* Cd2Hg4S5Se (P3m1): Stillinger-Weber (force field) volume per atom 25.5 A^3/atom
* monoclinic ordered Mg0.25Hg0.75S (C2/m): PET-OMAD-S (machine-learned potential) volume per atom 20.7 A^3/atom
* orthorhombic strontium zirconate (Cmcm), +3.6% shear deformation between [100] and [001]: PBEsol electron effective mass m* 0.61 mₑ
* cubic CoMo (Pm-3m), at the lattice parameters of TiCo: PBEsol density of states N(E) averaged over approximately E_F ± 0.2 eV 1.795 states/eV per atom, mean Fermi speed 2.981 10⁵ m/s, spin polarization ratio near the Fermi energy -35.51 %, second-order elastic constant C11 158.9 GPa, second-order elastic constant C12 338.2 GPa, second-order elastic constant C44 116.2 GPa
* L21 Ru2TiSi, -0.5% [110] uniaxial strain: LAK strain-induced change in total energy 0.401 meV per atom, uniaxial tensile stress (negative in compression) -1.801 GPa
* LaHgGa (P63/mmc): LDA formation energy from the elements -0.62 eV atom⁻¹
* gamma′-trinickel aluminide: OFR2 net magnetic moment μ 0.20 μB per atom [experiment: saturation moment per atom 0.0575 μB (L12)]
* monoclinic V2Cu2Se3S3 (Pm): r²SCAN+D3(BJ) volume per atom 17.8 A^3/atom
* trigonal MnBa2O3 (P-3m1), 4 GPa: PBEsol+SOC highest spin magnetic moment among all atomic sites 4.427 μB, highest atom-resolved orbital moment m_L in absolute value 0.001 μB
* Cs2LiVI6 (P-3m1), +2% uniaxial strain along [0001]: PBEsol net magnetic moment μ 0.20 μB per atom
* rhombohedral CoIrSi4 (R-3m): r2SCAN density of states N(E) averaged over approximately E_F ± 0.4 eV 0.320 states/eV per atom
* TiNb4Mo (F-43m): r2SCAN VRH Poisson's ratio 0.375, longitudinal acoustic velocity (polycrystalline average) 5.446 km/s, polycrystalline shear wave velocity 2.436 km/s, θ_D from elastic constants 311.4 K
* monoclinic ordered Sn0.25Ge0.75O2 (C2/m), +1% [100] uniaxial strain: PBEsol volume per atom 10.1 A^3/atom
* tetragonal TiScP2 (P4/mmm): PET-OMAD-S (machine-learned potential) volume per atom 16.3 A^3/atom
* tetragonal RuLi4O4 (I4/m): SevenNet-l3i5 (machine-learned potential) (remark: without LO-TO splitting) highest phonon wavenumber at q = 0 (without LO–TO splitting) 620 cm^-1
* monoclinic MgCa3O12 (C2): optB88-vdW calculated direct band gap 2.549 eV
* trigonal Ga5InAsSb5 (P3m1): PBEsol volume per atom 28.6 A^3/atom
* V4W (R-3m), at 4.5 GPa: PBEsol volume per atom 13.2 A^3/atom
* monoclinic Pt3SSe3Te2 (Cm): rev-vdW-DF2 cell parameter a 12.03 Å, length of lattice vector b 3.855 Å, unit cell dimension c 8.453 Å, density ρ 9.427 g/cm^3, mean nearest-neighbor separation 2.544 Å, ∠(a, c) of the conventional cell 94.51 degrees
* monoclinic Pd2HfSe6 (C2/m), (010)-plane biaxial strain: -1%: r²SCAN+rVV10 volume per atom 22.8 A^3/atom
* Rb4HfO4 (I-42m): r2SCAN orientationally averaged effective hole mass (harmonic average) 6.947 mₑ
* tetragonal Ni4Ta3 (I4/mmm), (110)-plane biaxial strain: +1.6%: HSE06 density of states N(E) averaged over approximately E_F ± 0.2 eV 0.350 states/eV per atom
* monoclinic AgCu2 (C2/m): TM (remark: doubtful: it includes the strain energy of another functional's geometry) E − E(P63/mmc) -126.2 meV per atom
* cubic AlCr6P (Pm-3): HSEsol (remark: without LO-TO splitting) highest phonon wavenumber at q = 0 (without LO–TO splitting) 461 cm^-1
* orthorhombic Al2FeLa3O9 (Cmmm), +1.6% [010] uniaxial strain: AM05+U net magnetic moment μ 0.33 μB per atom
* rhombohedral Al4Ga3P6As (R3m): r2SCAN formation energy from the elements -0.64 eV atom⁻¹
* monoclinic TaV2C2 (C2/c): r2SCAN ⟨d⟩ from the V site to its 4 NNs 2.053 Å
* trigonal GaNiInF6 (P312): AM05 (remark: doubtful: it includes the strain energy of another functional's geometry) formation energy from the elements -2.08 eV atom⁻¹
* monoclinic Al8Ni4RhCo (P2/m): r2SCAN formation energy from the elements -0.71 eV atom⁻¹
* tetragonal Mg4S2SeTe (P4/mmm): WC calculated bandgap 1.43 eV
* orthorhombic Y3SiN (Cmcm): TM (remark: doubtful: it includes the strain energy of another functional's geometry) formation energy from the elements -1.09 eV atom⁻¹
* WMo6 (I4/mmm): PET-OMat-S (machine-learned potential) G_Hill 116.2 GPa, aggregate Young's modulus Y (VRH) 302.5 GPa, second-order elastic constant C11 445.6 GPa, second-order elastic constant C12 157.8 GPa, second-order elastic constant C13 157.5 GPa, second-order elastic constant C33 446.7 GPa